Within transition-state theory on ωB97M-V//r2SCAN+rVV10, the reaction O-GeH3* + O3 → O-GeH2(OOOH)* (oxidant's insertion; following O-H* + Ge2H6 → O-GeH3* + GeH4; the grafted Ge is bonded to one O of the surface; GeH3 = germyl) on alpha-cristobalite SiO2 (101) surface, single silanol coverage 4.9 /nm² (1.63 nm² slab cell) (remark: not checked against measurements; one determinant describes ozone poorly) is found to have a decadic logarithm of the rate per available site in 1/s, from the gas phase over the barrier, at 1 Torr and 100 °C of -1.9, a decadic logarithm of the rate per available site in 1/s, from the gas phase over the barrier, at 1 Torr and 200 °C of -1.2, a decadic logarithm of the rate per available site in 1/s, from the gas phase over the barrier, at 1 Torr and 300 °C of -0.7, a decadic logarithm of the rate per available site in 1/s, from the gas phase over the barrier, at 1 Torr and 400 °C of -0.3, a lg(k/s⁻¹), adsorbed state → TS, at 100 °C of 4.9 and a lg(k/s⁻¹), adsorbed state → TS, at 200 °C of 6.3.
The etch step (*Ge)2(*GeBr)GeBr + H2O(g) → (*Ge)2(*GeBr)Ge(OH) + HBr(g) (H2O replacing Br) on (2×1)-reconstructed Ge(100) surface with each dimer atom capped by a single Br (periodic slab with a lateral area of 1.28 nm²) was studied in transition-state theory on RPBE//r2SCAN+rVV10 (remark: r2SCAN+rVV10 missed its lab check on barriers), where its log base 10 of the number of barrier crossings per second per open site from the gas at 25 °C and 1 Torr equals -17.8, its log base 10 of the number of barrier crossings per second per open site from the gas at 250 °C and 1 Torr equals -9.4 and its log base 10 of the number of barrier crossings per second per open site from the gas at 600 °C and 1 Torr equals -4.7.
Within transition-state theory on HSE06-D3(BJ)//r2SCAN+rVV10 with a CCSD(T) cluster correction, the reaction GeH3SiH3(g) + H* → SiH3* + GeH4(g) (exchange with a surface group; the molecule's Si atom gives one of its own H atoms to the leaving group, and takes the surface's) at a surface Si atom on H-covered Si(111) (1.15 nm² cell) (remark: not checked against measurements) is found to have a decadic logarithm of the rate of passage over the barrier (s⁻¹ per empty site) starting from gas at 1 Torr and 400 °C of -10.9, a decadic logarithm of the rate of passage over the barrier (s⁻¹ per empty site) starting from gas at 1 Torr and 600 °C of -7.8, a decadic logarithm of the rate of passage over the barrier (s⁻¹ per empty site) starting from gas at 1 Torr and 800 °C of -5.8, a decadic logarithm of the rate of passage over the barrier (s⁻¹ per empty site) starting from gas at 1 Torr and 1000 °C of -4.4, a log10(kf/s⁻¹) at 400 °C starting from the adsorbed pre-reaction complex of -2.6 and a log10(kf/s⁻¹) at 600 °C starting from the adsorbed pre-reaction complex of 0.8.